1. amorphous In-Ga oxide (In:Ga = 1:5), In atom (neighbours O at 2.08, 2.10, 2.10, 2.17 and 2.38 Å; nearest metal Ga at 3.05 Å; 4.98 Å from the defect) at an O vacancy holding one H (charge 0; as H on metal; the missing O was bonded to 1 In and 2 Ga; nearest metals Ga at 1.8 Å, Ga at 2.2 Å, In at 2.2 Å, Ga at 2.9 Å and Ga at 3.3 Å): r2SCAN (remark: not checked against measurements; a learned potential made the glass; it may ionize in a larger cell; this method's Ga and In couplings were 30 to 70% too small in two measured radicals; the isotropic part lacks core polarization; this form is never the stable one in HSE06) ¹¹⁵In hyperfine tensor average (A_xx + A_yy + A_zz)/3 212 MHz, principal hyperfine parameter A_ii of ¹¹⁵In (smallest in magnitude) 208 MHz, ¹¹⁵In hyperfine coupling tensor principal component (intermediate in magnitude) 209 MHz, largest-magnitude principal value of the ¹¹⁵In hyperfine tensor 218 MHz
2. a-In-Zn-O (cation ratio In:Zn = 5:1), In atom (neighbours O at 2.06, 2.14, 2.18 and 2.24 Å; nearest metal In at 3.29 Å; 1.95 Å from the defect) with the most spin in its sphere at an O vacancy with one H 2.5 Å away (charge 0; as H on metal; the missing O was bonded to 3 In and 1 Zn; the metals nearest to the vacant site are In at 2.0 Å, In at 2.4 Å, In at 2.5 Å, In at 2.5 Å and Zn at 3.7 Å): HSE06 on r²SCAN geometries (remark: not checked against measurements; a learned potential made the glass; it may ionize in a larger cell; this method's Ga and In couplings were 30 to 70% too small in two measured radicals; the isotropic part lacks core polarization; this form is never the stable one in HSE06) ¹¹⁵In hyperfine tensor average (A_xx + A_yy + A_zz)/3 3600 MHz, principal hyperfine parameter A_ii of ¹¹⁵In (smallest in magnitude) 3509 MHz, ¹¹⁵In hyperfine coupling tensor principal component (intermediate in magnitude) 3513 MHz, largest-magnitude principal value of the ¹¹⁵In hyperfine tensor 3779 MHz